Simulation summary

At the r2SCAN+U level, Cu6CrO8 (space group Pm-3, cubic) shows a m_e* of 1.40 m0.

According to r2SCAN+rVV10, Rb2AmCl6 (space group I4/m, tetragonal) has a m_e* of 21.00 m0.